1. monoclinic β-Ga2O3 (C2/m) with 8.33% of the Ga atoms replaced by V (3.2×10²¹ cm⁻³), periodic array of neutral dopants, site beside 6 O, at the undoped r2SCAN lattice, no spin-orbit coupling: TASK on r²SCAN geometries (remark: not checked against measurements) theoretical mean energy of the second-lowest majority-spin impurity band in the gap (above the valence band edge) 2.68 eV, theoretical bottom of the second-lowest majority-spin impurity band in the gap (above the valence band edge) 2.63 eV, theoretical top of the second-lowest majority-spin impurity band in the gap (above the valence band edge) 2.73 eV, filling of the second-lowest majority-spin impurity band in the gap 100 %, share on V of the second-lowest majority-spin impurity band in the gap 86 %, share on V's neighbors of the second-lowest majority-spin impurity band in the gap 9 %